According to r2SCAN+rVV10, a GeYZn(10-14) slab in P6_3/mmc has a surface energy of 1.37 J/m2.

At the r²SCAN level, BaAg2 in Imma shows a calculated band gap of 0.00 eV.

At the r²SCAN level, a Cs4IrO5(1 0 1) slab in I4 (remark: perhaps lowered by a distortion) shows a surface energy of 0.24 J/m2.

According to Boltzmann equation in r2SCAN+rVV10, chalcopyrite As2BeGe has a share of the lattice thermal conductivity that is tunnelling between modes at 300 K by the Boltzmann equation in r2SCAN of 0.29 %, a ratio of the best direction's lattice thermal conductivity to the worst's at 300 K by the Boltzmann equation in r2SCAN of 1.04, a lattice thermal conductivity in its worst direction at 300 K by the Boltzmann equation in r2SCAN of 45.84 W/(m K), a mean width of the phonons, as a share of their frequency, at 300 K by the Boltzmann equation in r2SCAN of 0.25 % and a mean lattice thermal conductivity at 300 K by the Boltzmann equation in r2SCAN of 47.05 W/(m K).

At the r²SCAN level, CuGePSe in R3m shows a density of 5.02 g/cm³, an energy above competing phases of 23 meV/atom, a cohesive energy of 3.62 eV/atom and a states at Fermi level of 0.12 per eV per atom.

At the r²SCAN level, ZrNb2W in Fm-3m shows a density of 10.51 g/cm³, an energy above competing phases of 138 meV/atom, a cohesive energy of 6.54 eV/atom and a states at Fermi level of 1.41 per eV per atom.

According to strained cells' levels (r2SCAN, without spin-orbit coupling), P14Sr3 in P2_1/c has an electrons' deformation potential of 1.6 eV.

According to r²SCAN, a MnMoNb4(1 1 0) slab in P4/mmm (no spin) has a work function of 4.41 eV.

According to r2SCAN+rVV10, CaGaGeH in P3m1 has a net moment of 0.00 μB/atom.

According to r²SCAN, Li2Ba3Pb5 in P4/mbm has a volume of 32.4 Å³/atom.

At the r²SCAN level, Ca2LaN in R-3m shows a volume of 29.1 Å³/atom.

At the a photodiode's simulation (drift-diffusion, with HSE06's gap and AMSET on r2SCAN's bands) level, AlCNSi in P3m1 (remark: for evenly absorbed light, since the calculation absorbs none) shows a photodiode bandwidth of 43.46 GHz and a saturation current density of 17527.9 A/cm².

At the an independent-particle absorption spectrum (r2SCAN+rVV10, shifted to HSE06's gap) level, Ag2HgO4Si in Fmm2 shows a calculated height of the onset of absorption above the band gap of 0.40 eV, a birefringence at 589 nm of 0.158 and a refractive index at 589 nm of 2.18.

At the r²SCAN level, As2Ba2Sc in Ibam shows a net moment of 0.00 μB/atom.

At the r²SCAN level, Bi2MgTe4 in R-3m shows a density of 6.70 g/cm³, an energy above competing phases of 21 meV/atom and a cohesive energy of 2.67 eV/atom.

According to r2SCAN+rVV10, As4Ga4HgSe in Imm2 has a density of 6.04 g/cm³, an energy above competing phases of 16 meV/atom and a cohesive energy of 3.18 eV/atom.

At the r²SCAN level, Zn2TaN3 in Cmc21 shows a lattice thermal conductivity along a at 300 K by the Boltzmann equation in r2SCAN of 21.49 W/(m K), a lattice thermal conductivity along b at 300 K by the Boltzmann equation in r2SCAN of 22.03 W/(m K), a lattice thermal conductivity along c at 300 K by the Boltzmann equation in r2SCAN of 25.07 W/(m K), a free path beyond which half of the heat is carried at 300 K by the Boltzmann equation in r2SCAN of 122.8 nm, a mean lattice thermal conductivity with one isotope of each element at 300 K by the Boltzmann equation in r2SCAN of 23.90 W/(m K) and a share of the heat-carrying phonons' scattering that is by four-phonon collisions at 300 K by the Boltzmann equation in r2SCAN of 6.9 %.

Measurements on O2Te (amorphous) find an optical gap of 3.79 eV (bulk glass). According to rev-vdW-DF2, O2Te in P2_12_12_1 has a calculated band gap of 2.93 eV.

According to r²SCAN, the (321) surface of Mg5Ag3 in I4/mcm has a surface energy of 0.91 J/m2.

According to r2SCAN+rVV10, a Cs2Se3Sn(1 1 -2) slab in C2/m has a surface energy of 0.26 J/m2.

At the PBEsol, with HSE06's band energies level, MgS2Zn in Pna2_1 (carriers: electrons) shows an electron mobility from full matrix elements, along the best axis of 280 cm²/(V s), a weighted electron mobility, the mobility times the density-of-states mass to the power 3/2 of 32 cm²/(V s), a momentum relaxation time of electrons of 39 fs, a size of the Seebeck coefficient with 10¹⁸ electrons per cm³, by that model of 270 μV/K, an acoustic phonons' share of the electrons' resistance, to the nearest 5% of 5 % and an electrons' density-of-states mass on HSE06's bands of 0.24 mₑ.

According to r2SCAN, at 300 K with vibrations, Mn11Pd21 in P4/mmm has a volume at 300 K with vibrations by r2SCAN of 15.04 Å³ per atom.

Experimentally, Ba2O8Ti3 (phase not stated) has a density of 5.91 g/cm³. At the r²SCAN level, Ba2O8Ti3 in P4bm shows a density of 4.21 g/cm³, an energy above competing phases of 88 meV/atom and a cohesive energy of 6.46 eV/atom.

At the r2SCAN+rVV10 level, GeSc4Te3 in R3m shows a bulk modulus of 71 GPa.

According to r2SCAN+D4, Ho4Ir3 in R-3m has a density of 13.58 g/cm³, an energy above competing phases of -9 meV/atom and a states at Fermi level of 0.41 per eV per atom.

At the r²SCAN level, N3ScY2 in P-3m1 shows a lattice thermal conductivity along c at 300 K by the Boltzmann equation in r2SCAN of 11.27 W/(m K).

At the Eliashberg theory (on r2SCAN's linear response, with PBEsol's spin-orbit correction) level, Zr2SnN in P63/mmc shows a Sommerfeld coefficient γ in r2SCAN, with any correction for spin-orbit coupling of 6.22 mJ/(mol K²), a superconducting temperature by anisotropic Eliashberg theory in r2SCAN, with any correction for spin-orbit coupling of 2.4 K, an electron-phonon coupling λ of 0.53, a superconducting temperature by isotropic Eliashberg theory of 2.1 K, a London penetration depth without defects in r2SCAN, with any correction for spin-orbit coupling of 46 nm and a coherence length without defects in r2SCAN, with any correction for spin-orbit coupling of 279 nm.

At the r²SCAN level, a Ge2Hf2Zr(2 1 0) slab in P4/mbm shows a surface energy of 2.08 J/m2.

At the r²SCAN level, Cu7Li2Zn3 in Fmmm shows an energy of formation of -0.09 eV/atom.

According to r²SCAN, Ga2GeO7Sr2 in P2_1 has an electronic permittivity by r2SCAN of 3.09.

According to r²SCAN, a Cu3Au-type Ir3Pa(2 1 1) slab has a surface energy of 2.62 J/m2.

According to r2SCAN+rVV10, Ca3SnTe4 in P4/mmm has a density of 4.85 g/cm³, an energy above competing phases of 12 meV/atom and a cohesive energy of 4.02 eV/atom.